First-principles data

[r2SCAN+rVV10] OH-terminated α-cristobalite SiO2(101) with 4.9 single Si-OH groups per nm², band of the twist of CH2 bonded to two C (mixed with the rock of CH2 bonded to C and N; the lower in wavenumber of 2 such; one mode per cell) at the reacting site after the step O-H* + SiMe3(NC4H8) → O-SiMe2(NC4H8)* + CH4, computational cell 1.6 nm² in area (remark: such values missed their lab check in r2SCAN+rVV10; the product may have lower forms): harmonic wavenumber = 1215 cm-1